transition-state theory on optB88-vdW//r²SCAN+rVV10 run on amorphous HfO2 with 6.7 OH per nm², HfCl4 adsorbed on a full inhibitor layer of trimethoxy(propyl)silane (bound by Si(nPr)(OMe)3 + H* → SiC5H13O2* + CH4O; 2.5 per nm²), 1.19 nm² cell, gas at 10 Pa (remark: not checked against measurements; it binds more strongly between the inhibitors; one patch of a glass that a learned potential made; rates may be too high at low temperature; with estimated vibrations) finished: log10 of the equilibrium fractional coverage by the intact molecule, ignoring reactions (250 °C) = -3.1
transition-state theory on optB88-vdW//r²SCAN+rVV10 run on clean TiN(100) surface, bis(ethylcyclopentadienyl)ruthenium adsorbed on a full inhibitor layer of 1-hexyne (bound by BuCCH → C6H9* + ½ H2; 5.6 per nm²), less one molecule per cell,, 10 Pa gas pressure, 1.78 nm² cell (remark: not checked against measurements; its electronic state is in doubt; with estimated vibrations) finished: log10 of the equilibrium fractional coverage by the intact molecule, ignoring reactions (250 °C) = -6.6
transition-state theory on r²SCAN+rVV10 run on amorphous Si3N4 with 4.3 NH2 and 4.3 NH per 100 Å² of surface, tetrakis(dimethylamido)hafnium adsorbed on a full inhibitor layer of trichloro(propyl)silane (bound by Si(nPr)Cl3 + H* → SiC3H7Cl2* + HCl; 2.6 per nm²), less one molecule per cell,, 10 Pa gas pressure, 1.16 nm² cell (remark: not checked against measurements; a better pose may have been missed; one patch of a glass that a learned potential made; the slab has a lower form; with estimated vibrations) finished: log10 of the equilibrium fractional coverage by the intact molecule, ignoring reactions (250 °C) = -10.0
transition-state theory on optB88-vdW//r²SCAN+rVV10 run on clean copper (111) surface, bis(ethylcyclopentadienyl)ruthenium adsorbed on a full inhibitor layer of diethyl sulfide (bound by Et2S → C4H9S* + ½ H2; 2.7 per nm²), 10 Pa gas pressure, 1.48 nm² cell (remark: not checked against measurements; with estimated vibrations) finished: log10 of the equilibrium fractional coverage by the intact molecule, ignoring reactions (250 °C) = -6.9
transition-state theory on rev-vdW-DF2//r²SCAN+rVV10 run on a-Al2O3 slab with 7.2 surface OH per nm², tricarbonyl(cycloheptatriene)molybdenum adsorbed on a full inhibitor layer of acetylacetone (enol) (bound by Hacac + OH* → C5H7O2* + H2O; 3.6 per nm²), less one molecule per cell,, 10 Pa gas pressure, 1.11 nm² cell (remark: not checked against measurements; one patch of a glass that a learned potential made; the slab has a lower form; with estimated vibrations) finished: log10 of the equilibrium fractional coverage by the intact molecule, ignoring reactions (250 °C) = -8.9
transition-state theory on HSE06-D3(BJ)//r²SCAN+rVV10 run on Si(100)-(2×1), with one H on each dimer atom, butanal adsorbed, 1.18 nm² cell, gas at 10 Pa (remark: not checked against measurements) finished: log10 of the equilibrium fractional coverage by the intact molecule, ignoring reactions (250 °C) = -9.1
transition-state theory on rev-vdW-DF2//r²SCAN+rVV10 run on clean tungsten (110) surface, bis(cyclopentadienyl)dihydridomolybdenum adsorbed on a full inhibitor layer of butanethiol (bound by BuSH → C4H9* + S* + ½ H2; 2.7 per nm²), less one molecule per cell,, 10 Pa gas pressure, 1.48 nm² cell (remark: not checked against measurements; with estimated vibrations) finished: log10 of the equilibrium fractional coverage by the intact molecule, ignoring reactions (250 °C) = 0.0
transition-state theory on optB88-vdW//r²SCAN+rVV10 run on methylated amorphous SiO2 with 2.8 Si-CH3/nm² and 1.4 OH/nm² (model of SiOCH), bis(ethylcyclopentadienyl)ruthenium adsorbed on a full inhibitor layer of butylphosphonic acid (bound by BuPO3H2 + OH* → PC4H10O3* + H2O; 0.7 per nm²), 10 Pa gas pressure, 1.45 nm² cell (remark: not checked against measurements; one patch of a glass that a learned potential made; the slab may have a lower form; with estimated vibrations) finished: log10 of the equilibrium fractional coverage by the intact molecule, ignoring reactions (250 °C) = -4.0
transition-state theory on optB88-vdW//r²SCAN+rVV10 run on clean p(2×2)-reconstructed Si0.5Ge0.5(100) surface with asymmetric dimers, (tert-butyl)phosphine adsorbed, 10 Pa gas pressure, 1.22 nm² cell (remark: not checked against measurements; one random arrangement of the alloy) finished: log10 of the equilibrium fractional coverage by the intact molecule, ignoring reactions (250 °C) = 0.0
transition-state theory on r²SCAN+rVV10 run on clean molybdenum (110) surface, MoO2Cl2 adsorbed on a full inhibitor layer of trimethoxy(propyl)silane (bound by Si(nPr)(OMe)3 → SiC5H13O2* + CH2O* + ½ H2; 2.0 per nm²), 10 Pa gas pressure, 1.54 nm² cell (remark: not checked against measurements; it binds more strongly between the inhibitors; the adsorbed precursor is ionized, so this holds only at about one per cell; with estimated vibrations) finished: log10 of the equilibrium fractional coverage by the intact molecule, ignoring reactions (400 °C) = -5.1
transition-state theory on r²SCAN+rVV10 run on clean ruthenium (0001) surface, HfI4 adsorbed on a full inhibitor layer of acetic acid (bound by AcOH → C2H3O2* + ½ H2; 7.6 per nm²), less one molecule per cell,, 10 Pa gas pressure, 1.57 nm² cell (remark: not checked against measurements; with estimated vibrations) finished: log10 of the equilibrium fractional coverage by the intact molecule, ignoring reactions (250 °C) = -10.5
transition-state theory on r²SCAN+rVV10 run on hydroxylated monoclinic ZrO2(-111) facet bearing 4.5 bridging OH groups per square nanometer, H2O adsorbed on a full inhibitor layer of (dimethylamino)trimethylsilane (bound by SiMe3(NMe2) + H* → SiC3H9* + C2H7N; 3.0 per nm²), 10 Pa gas pressure, 1.33 nm² cell (remark: this method missed its lab check on layers' densities and losses) finished: log10 of the equilibrium fractional coverage by the intact molecule, ignoring reactions (250 °C) = -4.3
transition-state theory on rev-vdW-DF2//r²SCAN+rVV10 run on bare WC(0001), ending in W, bis(ethylcyclopentadienyl)ruthenium adsorbed on a full inhibitor layer of aniline (bound by aniline → C6H6N* + ½ H2; 3.4 per nm²), 10 Pa gas pressure, 0.88 nm² cell (remark: not checked against measurements; crowded by its periodic images; with estimated vibrations) finished: log10 of the equilibrium fractional coverage by the intact molecule, ignoring reactions (250 °C) = -6.1
transition-state theory on optB88-vdW//r²SCAN+rVV10 run on a-TiO2 slab with 4.1 surface OH per nm², tricarbonyl(trimethylenemethane)ruthenium adsorbed on a full inhibitor layer of pyridine (bound by pyridine + H* → C5H6N*; 1.4 per nm²), 10 Pa gas pressure, 1.46 nm² cell (remark: not checked against measurements; one patch of a glass that a learned potential made; the reference layer relaxed to a lower form; with estimated vibrations) finished: log10 of the equilibrium fractional coverage by the intact molecule, ignoring reactions (250 °C) = -6.1